{"compound": "non-crystalline InGaZnO4 carrying 6.9 OH per nm² of surface", "system": "surface Ga atom (bonded to 4 O, and to N of the adsorbate; 0.8 Å below the adsorbate-free surface's top heavy atom) beside intact adsorbed Ti(NMe2)4, areal coverage of 0.86 per square nanometer", "method": "HSE06 ΔSCF on r²SCAN+rVV10 geometries", "remark": "its lab check passed, but had no case like this; one small patch, and a learned potential made the glass; the surface is metastable, as it has a lower form", "Ga 2p3/2 binding energy shift relative to the substrate peak [eV]": -0.03}